First-principles data

## c-BN, Na-on-B substitution, q = +1, 3 unpaired spins
DFT (PBEsol) results
remark: its small supercell probably lowers the symmetry; from a small supercell, whose images affect the defect strongly
on-site force constant of Na along the softest direction: 16.6 eV/Å²
middle eigenvalue of the on-site force-constant matrix of Na: 17.2 eV/Å²
largest eigenvalue of the on-site force-constant matrix of Na: 17.6 eV/Å²

## 4H-SiC (P63mc), Na on Si's site, 4H polytype, quasi-cubic (k) Si site, neutral, 3 unpaired electrons
DFT (PBEsol) results
remark: from a small supercell, whose images affect the defect strongly
on-site force constant of Na along the softest direction: 6.6 eV/Å²
middle eigenvalue of the on-site force-constant matrix of Na: 7.8 eV/Å²
largest eigenvalue of the on-site force-constant matrix of Na: 7.9 eV/Å²

## AlN, interstitial Na, net charge +1 e
hybrid DFT (HSE06) results
on-site force constant of Na along the softest direction: 14.3 eV/Å²
middle eigenvalue of the on-site force-constant matrix of Na: 20.0 eV/Å²
largest eigenvalue of the on-site force-constant matrix of Na: 20.0 eV/Å²

## cubic C (Fd-3m), substitutional Na, q = +1, 2 unpaired spins
hybrid DFT (HSE06) results
remark: its small supercell probably lowers the symmetry; rough, as its spin state depends on the k-points
on-site force constant of Na along the softest direction: 16.2 eV/Å²
middle eigenvalue of the on-site force-constant matrix of Na: 17.8 eV/Å²
largest eigenvalue of the on-site force-constant matrix of Na: 17.9 eV/Å²